aqueous-phase [Ag(C₂H₃N₃)₂]+, linear, singlet, ligand bound by 2 ring N, protonated at ring N ×2; ligand, in any protonation state: 1,2,4-triazole / B3LYP-D4/C-PCM with no outer waters / N–H bond length for the most positively charged H: 1.021 Å / ZPVE: 324.5 kJ mol⁻¹ / CN of Ag: 2
neutral complex [Pt(C₂H₄NO₂)₂] in water, square planar, singlet, ligand bound by 2 amine N and 2 carboxyl O; ligand, in any protonation state: glycinate / B3LYP-D4/C-PCM with no outer waters / N–H bond length for the most positively charged H: 1.025 Å / ZPVE: 376.1 kJ mol⁻¹ / CN of Pt: 4